First-principles data

With WC, we obtain for the Cu-Ga compound Cu5Ga [Cmmm, #65] (+2% isotropic strain within the (001) plane) an average DOS within approximately ±0.2 eV of the Fermi level of 0.333 states/eV per atom.
Calculations on TiPdNiGa [F-43m] with BLYP yield an average DOS within approximately ±0.2 eV of the Fermi level of 0.844 states/eV per atom and a ⟨v_F⟩ of 2.852 10⁵ m/s.
Calculations on the Mo-Ag-Ga compound MoAgGa2 [P4/mmm, #123] with vdW-DF3-opt1 yield an average DOS within approximately ±0.2 eV of the Fermi level of 0.558 states/eV per atom.
Calculations on the Mo-Ni compound MoNi [Pmma, #51] (shear strain of +2.25% between the [001] and [100] directions) with HSE06 yield an average DOS within approximately ±0.2 eV of the Fermi level of 0.616 states/eV per atom, a ⟨v_F⟩ of 4.194 10⁵ m/s, an energy relative to the unstrained structure of 2.618 meV/atom and a τ of 2.923 GPa.
With PBEsol, we obtain for VS2 [P42/mnm] an average DOS within approximately ±0.2 eV of the Fermi level of 0.772 states/eV per atom.
Calculations on TiMoS4 (titanium molybdenum sulfide) [R3m, #160] with r2SCAN+D3(BJ) yield an average DOS within approximately ±0.2 eV of the Fermi level of 0.287 states/eV per atom.
With HSE06, we obtain for AgF2 [P21/c] (+1% biaxial strain in the (001) plane) an average DOS within approximately ±0.2 eV of the Fermi level of 0.401 states/eV per atom, an energy relative to the unstrained structure of 0.279 meV/atom and an average of the two in-plane principal stresses (tension taken as positive) of 0.242 GPa.
Calculations on Au3Ga2B (gold gallium boride) [Pmm2, #25] with HSE06 yield an average DOS within approximately ±0.2 eV of the Fermi level of 0.237 states/eV per atom.
With PBEsol, we obtain for WTaC2 (tungsten tantalum carbide) [Pmm2, #25] an average DOS within approximately ±0.2 eV of the Fermi level of 0.615 states/eV per atom and a ⟨v_F⟩ of 3.721 10⁵ m/s.
Calculations on Y2NBi [P4/nmm, #129] with r²SCAN yield an average DOS within approximately ±0.2 eV of the Fermi level of 0.069 states/eV per atom.
Calculations on the Hf-Ta-Al compound HfTaAl2 [P4/mmm, #123] with optB88-vdW yield an average DOS within approximately ±0.2 eV of the Fermi level of 0.618 states/eV per atom.
With LDA, we obtain for the Y-Hf-In compound Y2HfIn3 [P4/mmm, #123] an average DOS within approximately ±0.2 eV of the Fermi level of 0.924 states/eV per atom.
With r2SCAN+D3(BJ), we obtain for the Nb-V-W compound Nb2VW [Fm-3m, #225] an average DOS within approximately ±0.2 eV of the Fermi level of 1.214 states/eV per atom and a ⟨v_F⟩ of 5.237 10⁵ m/s.
Calculations on the Ta-Pd compound Ta3Pd2 [I4/mmm, #139] (keeping the V3Pd2 lattice) with PBEsol+SOC yield an average DOS within approximately ±0.2 eV of the Fermi level of 0.643 states/eV per atom.
With r2SCAN+D3(BJ), we obtain for ordered Zr1.5Ti1.5Te2 [Amm2, #38] (uniaxial strain ε = +1% along [100]) (remark: doubtful) an average DOS within approximately ±0.2 eV of the Fermi level of 0.458 states/eV per atom.
Calculations on the Ti-Rh-Al compound Ti2RhAl3 [P3m1, #156] with vdW-DF-C09 yield an average DOS within approximately ±0.2 eV of the Fermi level of 0.596 states/eV per atom.